Crystal; Space group; Method; Result
NiAs-type PtSn; P63/mmc, no. 194; the RPA on formation and cohesion (on r2SCAN's orbitals); atomisation energy per atom within the random phase approximation (RPA) 5.08 eV atom⁻¹
cubic PtSnTe; P213, no. 198; r2SCAN; "ρ_calc 10.46 g/cm³; formation energy with respect to competing phases 14 meV per atom; cohesion energy 4.29 eV atom⁻¹"
triclinic Fe4O9Ti2; P1, no. 1; r2SCAN+U; mean atomic volume 10.5 Å^3/atom
monoclinic AsCl5Rb2; P21/c, no. 14; r2SCAN+rVV10; enthalpy of formation -1.62 eV atom⁻¹
monoclinic C3Nb2Ti; C2/m, no. 12; r2SCAN+DMFT at 600 K with a fixed double counting, paramagnetic; "PM-state E_gap (DMFT) 0.0 eV; DMFT mass renormalization 1.06; DMFT electronic specific heat coefficient per formula unit 4.8 mJ/(mol K²); largest single-axis instantaneous local moment from dynamical mean-field theory 1.64 μB; maximum persistent local moment μ_loc (one Cartesian component, paramagnetic DMFT) 0.05 μB"
orthorhombic As3InRh4; Imm2, no. 44; r2SCAN; mean atomic volume 16.4 Å^3/atom
monoclinic As3Be2PSi2; C2, no. 5; diffusion Monte Carlo on cohesion (with LDA's fixed nodes); diffusion Monte Carlo cohesive energy 3.85 eV atom⁻¹
Sr2Al2SiO7; P21; r2SCAN; incompressibility 106 GPa